Computed values

gaseous Pt(CO)3, name: tricarbonylplatinum
functional: ωB97X-D3(BJ)
Pt Hirshfeld charge: 0.13 e
q_Hirshfeld per CO ligand: -0.04 e

gaseous PtF6⁻, doublet, anion of: platinum hexafluoride
functional: ωB97X-D3(BJ)
Pt Hirshfeld charge: 0.83 e
least positive Hirshfeld partial charge among the fluorine atoms: -0.35 e
highest q_Hirshfeld among the F atoms: -0.28 e
Hirshfeld Nα − Nβ for the Pt atom: 0.62
lowest Hirshfeld spin population on a single F atom: -0.01
highest F Hirshfeld spin population: 0.10

gaseous PtO, name: platinum monoxide
functional: ωB97X-D3(BJ)
Pt Hirshfeld charge: 0.20 e
O Hirshfeld charge: -0.20 e
Hirshfeld Nα − Nβ for the Pt atom: 1.05
Hirshfeld Nα − Nβ for the O atom: 0.95

gaseous Pt(MeCp)Me⁻, doublet, rearranged, anion of: methyl(methylcyclopentadienyl)platinum
functional: ωB97X-D3(BJ)
Pt Hirshfeld charge: 0.03 e
Hirshfeld Nα − Nβ for the Pt atom: 0.69